{"compound": "Sb4Se3Te3", "space_group": "C2/m", "system": "sheet, 1 layer", "method": "PBE+D3(BJ)", "electron affinity (EA) [eV]": 4.46}
{"compound": "AlBN2", "space_group": "P3m1", "system": "(11-20) face, 8.6 Å film", "method": "r2SCAN meta-GGA", "electron affinity (EA) [eV]": 2.12}